Simulation summary

CaScSb in P4/nmm, neutral Sb vacancy, 24-atom cell, from the pure elements; r2SCAN; defect formation enthalpy ΔH_f 4.1 eV
intermetallic CuAl7 in Fm-3m, V(Al)^{0} center (next to 10 Al and 2 Cu), Al-rich environment, 64 atoms per supercell; HSE06 (remark: doubtful: it includes the strain energy of another functional's geometry); defect formation enthalpy ΔH_f 0.8 eV
intermetallic Pd2Au in I4/mmm, B(i)^{0} center, Pd-rich environment, 27 atoms per supercell; HSE06 (remark: doubtful: it includes the strain energy of another functional's geometry); defect formation enthalpy ΔH_f -1.4 eV
Pb4Se3Te in Cmmm, Pb(i)^{0} center, 32-site supercell, all Δμ = 0 relative to the elemental phases; PET-MAD-S 1.6 (machine-learned potential); defect formation enthalpy ΔH_f 2.3 eV
LaPdCuZn in R3m, neutral Cu vacancy, 32-atom cell, from the pure elements; HSE06 (remark: doubtful: it includes the strain energy of another functional's geometry); defect formation enthalpy ΔH_f 0.4 eV
AlB2P2As in Cmc21, V(As)^{0} center, 72-site supercell, all Δμ = 0 relative to the elemental phases; PBEsol (remark: doubtful: it relaxed to a cell whose proportions differ from the given one's by over 8%); defect formation enthalpy ΔH_f 2.5 eV
Cu3In2 in P-3m1, neutral In vacancy, 45-atom cell, Cu-rich; PBEsol (remark: doubtful); defect formation enthalpy ΔH_f 1.2 eV
intermetallic Ag3Cu2Al5 in Cm, V(Al)^{0} center (next to 4 Ag, 6 Al and 2 Cu), 30-site supercell, all Δμ = 0 relative to the elemental phases; r2SCAN (remark: doubtful); defect formation enthalpy ΔH_f 0.2 eV
FeSr4SbO8 in Cmmm, V(O)^{0} center (next to 1 Fe), 28-site supercell, all Δμ = 0 relative to the elemental phases; r2SCAN+rVV10 (remark: not the ground state); defect formation enthalpy ΔH_f 5.2 eV
intermetallic V3W in Fm-3m, v(V)^{0} center (next to 8 V), W-rich environment, 32 atoms per supercell; r2SCAN; defect formation enthalpy ΔH_f 3.1 eV
intermetallic Sc2CoAl3 in P63/mmc, Al(Co)^{0} center, 36-site supercell, all Δμ = 0 relative to the elemental phases; PBEsol; defect formation enthalpy ΔH_f 0.4 eV
Al3InP2As2 in P3m1, V(As)^{0} center (next to 3 Al and 1 In), 72-site supercell, all Δμ = 0 relative to the elemental phases; r2SCAN+D4 (remark: doubtful); defect formation enthalpy ΔH_f 4.3 eV
Ga4InAs4Sb in Cm, V(Ga)^{0} center (site 3 of 4), 30-site supercell, all Δμ = 0 relative to the elemental phases; r2SCAN; defect formation enthalpy ΔH_f 3.5 eV
copper aluminum fluoride CuAlF6 in R-3, H(i)^{0} center, 32-site supercell, all Δμ = 0 relative to the elemental phases; BLYP; defect formation enthalpy ΔH_f -2.1 eV
La4As3Se in P2/c, neutral As vacancy (site 2 of 3), 32-atom cell, from the pure elements; PBEsol; defect formation enthalpy ΔH_f 3.8 eV
intermetallic RhPtPdSn in Pmmm, V(Sn)^{0} center, 32-site supercell, all Δμ = 0 relative to the elemental phases; TM (remark: doubtful: it includes the strain energy of another functional's geometry); defect formation enthalpy ΔH_f 4.5 eV
cesium strontium manganese bromide Cs2SrMnBr6 in P-3m1, Mn(i)^{0} center, 30-site supercell, all Δμ = 0 relative to the elemental phases; HSE06 (remark: doubtful: it includes the strain energy of another functional's geometry); defect formation enthalpy ΔH_f 2.9 eV
ZnY8Te4Se3 in R-3m, Te(i)^{0} center, 32-site supercell, all Δμ = 0 relative to the elemental phases; HSE06 (remark: doubtful: it includes the strain energy of another functional's geometry); defect formation enthalpy ΔH_f 1.0 eV
sodium titanium selenide NaTi5Se8 in C2/m, Se(i)^{0} center, 28-site supercell, all Δμ = 0 relative to the elemental phases; LDA (remark: doubtful: it includes the strain energy of another functional's geometry); defect formation enthalpy ΔH_f 0.6 eV
Sn5Ge6C in Cm, Sn(Ge)^{0} center (site 5 of 6), 36-site supercell, all Δμ = 0 relative to the elemental phases; MACE-MPA-0 (machine-learned potential); defect formation enthalpy ΔH_f 0.1 eV
Al6As5Sb in C222, V(Al)^{0} center (next to 3 As and 1 Sb), 24-site supercell, all Δμ = 0 relative to the elemental phases; LDA (remark: doubtful: it includes the strain energy of another functional's geometry); defect formation enthalpy ΔH_f 3.6 eV
intermetallic Ti2Al in P-62m, V(Al)^{0} center, Al-rich environment, 36 atoms per supercell; PBEsol; defect formation enthalpy ΔH_f 3.4 eV
TiMo2Al2 in P4/mbm, neutral Ti vacancy, 30-atom cell, from the pure elements; r2SCAN; defect formation enthalpy ΔH_f 3.4 eV
sodium manganese tin selenide Na2MnSnSe4 in I-4, V(Na)^{0} center (site 2 of 2), 32-site supercell, all Δμ = 0 relative to the elemental phases; r2SCAN; defect formation enthalpy ΔH_f 3.0 eV
strontium silver bismuth fluoride SrAg2BiF8 in P-1, V(F)^{0} center (next to 1 Ag, 1 Bi and 1 Sr), 36-site supercell, all Δμ = 0 relative to the elemental phases; PBEsol; defect formation enthalpy ΔH_f 1.9 eV
titanium tantalum aluminum nitride Ti3TaAl2N2 in P3m1, Ta(Ti)^{0} center (site 2 of 3), 32-site supercell, all Δμ = 0 relative to the elemental phases; r2SCAN; defect formation enthalpy ΔH_f 0.9 eV
Mo3WS4Se2Te2 in P3m1, V(Se)^{0} center (site 2 of 2), 36-site supercell, all Δμ = 0 relative to the elemental phases; r2SCAN+D3(BJ); defect formation enthalpy ΔH_f 3.1 eV
Ge4Si11C in Cm, V(Si)^{0} center (site 5 of 11), 32-site supercell, all Δμ = 0 relative to the elemental phases; r2SCAN (remark: doubtful: it includes the strain energy of another functional's geometry); defect formation enthalpy ΔH_f 3.0 eV
Sn2Cd2As3Sb in C2, Sn(Sb)^{0} center, 32-site supercell, all Δμ = 0 relative to the elemental phases; HSE06 (remark: doubtful: it includes the strain energy of another functional's geometry); defect formation enthalpy ΔH_f 1.0 eV
indium gallium nitride In3GaN4 in P-4m2, V(In)^{0} center (site 2 of 2), 32-site supercell, all Δμ = 0 relative to the elemental phases; r2SCAN+rVV10 (remark: doubtful: it includes the strain energy of another functional's geometry); defect formation enthalpy ΔH_f 6.6 eV
thallium tin oxide Tl2SnO3 in Pnma, Li(i)^{0} center, 48-site supercell, all Δμ = 0 relative to the elemental phases; PET-OMat-S (machine-learned potential); defect formation enthalpy ΔH_f -1.1 eV
strontium nickel germanide Sr2NiGe2 in C2/m, V(Sr)^{0} center (8-fold site), 30-site supercell, all Δμ = 0 relative to the elemental phases; SOGGA11 (remark: doubtful: it includes the strain energy of another functional's geometry); defect formation enthalpy ΔH_f 2.2 eV